Calculations on a neutral vacant copper site (site 2 of 3) in Al6Cu3Pt (P3m1) (30-atom cell, chemical potentials of the pure elements) with PET-OMat-S (machine-learned potential) yield a formation energy E_f of 0.6 eV.